Computed values

r2SCAN+rVV10 predicts that AlCuGeSe4 in I-4, No. 82 has a crystal density of 4.95 g/cm3, a formation energy ΔEcp relative to the most competing phases of -13 meV/atom and a crystal binding energy relative to isolated atoms of 3.81 eV per atom. In experiments on AlCuGeSe4 (tetragonal), the density is 4.75 g/cm³.

the study of adsorption in HSE06+D4 (starting from r2SCAN's structures) predicts that the (130) surface of Ti3SiN in Cmcm has a ΔE_ads of H (HSE06-D4) of -1.61 eV.

r2SCAN+rVV10 gives the (211) surface of A15 Ti3Ir in Pm-3n a surface energy of 2.35 J/m2.

r2SCAN+rVV10 gives hexagonal GaInO3 in P6_3/mmc, No. 194 a weighted surface energy of the Wulff shape of 1.55 J/m2, a relative area of the most exposed facet family in the Wulff construction of 48 %, a flatness of the equilibrium crystal shape of 1, an elongation of the Wulff shape of 1.276, a Wadell sphericity of the Wulff polyhedron of 0.94 and an energy of formation of a 5 nm nanocrystal of -1.892 eV per atom.